Simulation summary

ZrTiN [Pmmn], C substituting for N, 1 in 8 by HSE06 -> ΔE_sub 1.57 eV
Fe2Pt2Ni3 [I4/mmm], (001) surface, 12.4 Å film by PBEsol -> density of states N(E) averaged over approximately E_F ± 0.2 eV 1.250 states/eV per atom, near-E_F spin polarization -66.45 %, largest single-site spin moment (m_max) 2.998 μ_B
Li4H16As3PC4O12 [P1] by HSE06+D3 -> energy of mixing ΔE_mix (reference states: LiH4PCO3 and LiH4AsCO3, both in space group P21/c) 0.581 meV/atom
AuInTe2, neutral Au vacancy in a sheet, 32-atom cell by vdW-DF-C09 -> ionization potential (IP) 5.14 eV
ordered Ga0.2Al0.8As0.8Sb0.2 [F222] by r²SCAN+D4 -> calculated largest eigenvalue gap in the neighborhood of the Fermi level 1.291 eV, calculated electronic gap between occupied and empty levels 1.291 eV
MgAgCl3 [P21/m], (010) surface, 13.0 Å film by HSE06 -> calculated E_g 4.38 eV
CaLa2In [P4/mmm], neutral Ca vacancy, 32-atom cell by TASK -> density of states N(E) averaged over approximately E_F ± 0.4 eV 0.771 states/eV per atom
Hf3Zr3CoIn2 [P-62m] by mBEEF -> volume per atom 20.6 A^3/atom
MoIr3Al2 [P4/mmm], (110) surface, 10.2 Å film by r2SCAN -> work function Φ 4.86 eV
ε-Cu3Sn [Pmmn], (001) surface, 4.8 Å film by PBEsol -> work function Φ 4.56 eV
MgCu2 [P63/mmc], (10-10) surface, 4.3 Å film by HISS (remark: doubtful) -> density of states N(E) averaged over approximately E_F ± 0.2 eV 0.288 states/eV per atom
Ba2LaTaO6 [R-3], Bi substituting for Ba, 1 in 6 by r²SCAN+rVV10 -> ΔE_sub 6.13 eV